Computed values

Q: What does PBEsol give for sulvanite copper tantalum sulfide (fixed Cu3TaSe4 cell)?
A: The shear modulus (Hill average) is 23.53 GPa, the Young's modulus (Hill average) is 55.68 GPa, the elastic constant C11 is 76.83 GPa, the elastic constant C12 is 5.52 GPa and the elastic constant C44 is 17.71 GPa.

Q: What does HSE06 give for ScGaAl2N4 in Pm (+2.25% uniaxial strain along [010])?
A: The calculated smallest direct gap is 4.362 eV.

Q: What does MACE-MPA-0+D3(BJ) (machine-learned potential) give for HfAl2PbO6 in Imm2, #44?
A: The lowest optical phonon at the zone centre (negative if imaginary) is -176.0 cm⁻¹.

Q: What does r2SCAN+rVV10 give for FeCoSe2 in P-4m2, #115?
A: The volume is 18 Å³/atom.

Q: What does PBEsol give for Ge2SbGaTe5 in P3m1, #156?
A: The density of states within about 0.2 eV of the Fermi level is 0.290 states/eV per atom.

Q: What does PBEsol give for Ge2N2O in Cmc21, #36 (remark: without LO-TO splitting)?
A: The highest zone-center phonon frequency is 882 cm-1.

Q: What does PBE give for LiMg6InO8 in P4/mmm (-0.75% biaxial strain in the (110) plane) (remark: doubtful)?
A: The hole mass (harmonic mean over directions) is 1.473 m_e.

Q: What does PBEsol give for In2Ga2P3As in Pmm2 (+1% uniaxial strain along [100])?
A: The volume is 23 Å³/atom.